According to harmonic transition-state theory on rev-vdW-DF2, the reaction SiH2I2* → SiH2I* + I* on Co/Si-terminated CoSi(100) precovered with 5.1 I per nm² (1.17 nm² cell) (remark: this method missed its lab check on clean surfaces' barriers; the layer rearranges into a higher form than its reference, and a lower one may exist; the search may have missed a lower arrangement of the layer; any barrier to entering the layer is left out; only an estimate, as no saddle converged) has a log10 of the reaction probability per collision from the gas (300 °C, if the layer doesn't block it) of -12.7.
According to harmonic transition-state theory on rev-vdW-DF2, the reaction CH3OH* → CH3* + OH* on Al-terminated Ni2Al3(10-11) (remark: this method missed its lab check on barriers) has a log10 of the forward rate constant in s⁻¹ (200 °C) of 4.7, a log10 of the forward rate constant in s⁻¹ (300 °C) of 6.4, a log10 of the forward rate constant in s⁻¹ (400 °C) of 7.6, a log10 of the backward rate constant in s⁻¹ (300 °C, per site at unit coverages) of -14.2 and a log10 of the reaction probability per collision from the gas (300 °C) of -1.9.
According to HSE06, the Hf-vacancy pair (Hf<sub>In</sub>–Vac<sub>O</sub>) in bixbyite In<sub>2</sub>O<sub>3</sub> (6-fold O-coordinated In site, mean distance 2.19 Å, total magnetic moment 0 μB for q = +3 and 1 μB for q = +2) (remark: the pair isn't bound at some charges; the host also self-traps holes; such energies were too low in their lab check) has a vertical emission energy if radiative (hole capture at charge +2) of 1.64 eV.
At the LAK on r2SCAN geometries level, an H that isn't a hydroxyl's at an O vacancy holding one H (charge 0; with one electron trapped on metals) in amorphous Ga<sub>2</sub>O<sub>3</sub> (a-Ga<sub>2</sub>O<sub>3</sub>) (remark: not checked against measurements; a learned potential made the glass; such forms are almost never the stable ones; some sites may ionize in a larger cell) shows an isotropic ¹H hyperfine coupling (mean over 33 sites) of 60 MHz, an isotropic ¹H hyperfine coupling (lowest of 33 sites) of -59 MHz, an isotropic ¹H hyperfine coupling (highest of 33 sites) of 303 MHz, a scatter (1σ) of the isotropic ¹H hyperfine coupling (over 33 sites) of 79 MHz, an isotropic ¹H hyperfine coupling (mean over the 11 sites where it's bonded to 1 Ga) of 83 MHz and an isotropic ¹H hyperfine coupling (mean over the 19 sites where it's bonded to 2 Ga) of 44 MHz.
According to r2SCAN on r2SCAN+rVV10 geometries, a C atom (in a molecule with no bond to the surface; bonded to 3 H and C; one of 4 alike) of intact adsorbed Zr(NEtMe)4 on (101)-oriented α-cristobalite SiO<sub>2</sub> with surface concentrations of 2.4 × 10¹⁴ OSi(CH3)3/cm² and 2.4 × 10¹⁴ OH/cm² (coverage = 0.61/nm2) (remark: one of several forms of this termination) has a Bader charge of C (ground state) of 0.06 e, a Bader charge of C (with the core hole, counting its charge) of -1.09 e, an adsorbate's gain of Bader electrons with the core hole (which overstates the charge transfer) of 0.05 and a range of the initial-state C 1s shifts over the like atoms (highest less lowest) of 0.43 eV.
According to r2SCAN, Ta replacing Si at the (211) twin in C11b-structured WSi<sub>2</sub> (solute at its minimum-energy site, area per solute 0.85 nm²) has a shortest Ta-Si distance from the solute of 2.63 Å, a shortest Ta-W distance from the solute of 2.70 Å, a Bader charge of the Ta solute of 1.08 e, a Hirshfeld magnetic moment of the Ta solute of 0.00 μB and a Voronoi volume of the Ta solute of 15.7 Å³.
According to r2SCAN ΔSCF, the O atom (of those within 4 Å) whose 1s level changes most at an O vacancy holding one H (charge -1; with two electrons trapped on metals) in amorphous In-Ga-Zn-O (In:Ga:Zn = 3:1:1) (remark: not checked against measurements; a learned potential made the glass; most sites may ionize in a larger cell; some sites aren't minima in HSE06; some sites include a lasting rearrangement of the glass; most sites are probably less stable than at charge +1) has a scatter (1σ) of the core-level O 1s binding-energy shift (over 30 sites) of 0.50 eV.
According to r2SCAN, an O atom (bonded to 2 Ga and 1 Zn; 3.72 Å from the defect) at an O vacancy holding one H (charge +1; as H on metal; the missing O was bonded to 1 In, 1 Ga and 1 Zn; nearest metals Ga at 1.8 Å, Zn at 2.3 Å, In at 2.6 Å, Ga at 3.2 Å and Zn at 3.3 Å) in amorphous In-Ga-Zn-O (In:Ga:Zn = 1:2:1) (remark: not checked against measurements; a learned potential made the glass; without the cell's charged background, about 0.2 eV higher per unit of positive charge; with the core hole its sign may differ) has an initial-state O 1s binding-energy shift (relative to its element's mean in the defect-free film) of 0.18 eV and an initial-state O 1s binding-energy shift (relative to the same atom without the defect) of 0.04 eV.
According to r2SCAN, Ni incorporated on the Si sublattice (Ni<sub>Si</sub>) in ZrSi<sub>2</sub> (Cmcm) (most stable of the symmetry-inequivalent sites, chemical-potential limits from the pure elements or the onset of spontaneous vacancies, other compounds neglected) (remark: not checked against measurements) has a solution energy (Zr-rich, Ni from bulk Ni) of -0.93 eV and a solution energy (Si-rich, Ni from bulk Ni) of -0.14 eV.
According to rev-vdW-DF2//r2SCAN+rVV10, the reaction Hf(OH)4* → Hf vacancy + Hf(OH)4(g) at a top Hf atom (originally bonded to 6 F; already out on the surface, 6.3 Å from its lattice site) on HfO<sub>2</sub>(-111) (monoclinic, fluorinated surface, 18.3 F/nm²) (surface: rebuilt, cell area: 1.31 nm²) (remark: not checked against measurements; a state is an ion pair, not a neutral adsorbed molecule; a state may be metastable; includes a rearrangement of the surface; the surface has many rebuilt forms, and lower ones may exist; the surface is metastable, as it has a lower form) has a desorption energy of the etch product of 3.40 eV.
According to harmonic transition-state theory on rev-vdW-DF2, the reaction Rh(CH3C(O)CHC(CH2)O)(cod)* → Rh(cod)* + CH3C(O)CHC(CH2)O* on Rh(100) (cod: 1,5-cyclooctadiene) (remark: this method missed its lab check on barriers; a bond is so stretched that an adsorbate may be little more than its pieces; the saddle has no imaginary mode on a rigid slab; the barrier may be too low, as DFT didn't follow the whole path) has a log10 of the forward rate constant in s⁻¹ (200 °C) of 8.1, a log10 of the forward rate constant in s⁻¹ (300 °C) of 8.9 and a log10 of the forward rate constant in s⁻¹ (400 °C) of 9.4.
According to RPBE, the isolated Mo adatom on Ag(111) at an A step (square microfacet) (remark: the adatom is metastable, as it's lower once it enters or rearranges the surface) has an energy at the step's foot relative to the terrace of -0.567 eV.